When an ordered monolayer of the thiol C4H10S (R-SH → RS* + ½ H2, R = butyl) on unmodified copper (111) (molecules packed at 5.21 per nm², 2 to a cell) is calculated with BEEF-vdW on rev-vdW-DF2 geometries (remark: this kind of calculation missed its lab check; without the metal adatoms that real thiolates bind; such changes were mostly too negative), the work function change upon coating is -1.28 eV.